La₂YAlO₆ [R3̄] was studied in SevenNet-l3i5 (machine-learned potential), where its bulk modulus equals 142 GPa.

Within GGA-PBE, BiGaS₃ [R3c] (at 0.5 GPa) is found to have a calculated minimum direct band gap of 0.991 eV.